First-principles data

Within PET-MAD-S 1.6 (machine-learned potential), Ag3AuSe2 (R32) is found to have a lowest zone-center optical phonon frequency (negative if imaginary) of 49.60 cm^-1. PtAgGa6 (P-6m2) was studied in PET-OMAD-S (machine-learned potential) (remark: doubtful: it relaxed to a cell whose proportions differ from the given one's by over 8%), where its cell volume per atom equals 16.6 Å^3/atom. Within r2SCAN, AgK₅O₂Po (P4/mmm) is found to have a cell volume per atom of 30.5 Å^3/atom. Within N12, Zn₂AgPd (Fm3̄m) is found to have an elastic tensor component C44 of 68.29 GPa and a ν_VRH of 0.398.